| Compound | Space group | Theory | Real permittivity ε′ at 633 nm | Absorptive part ε_2 of the complex permittivity for 633 nm light |
|---|---|---|---|---|
| MnLaC2 | Amm2 | r²SCAN | 12 | 17 |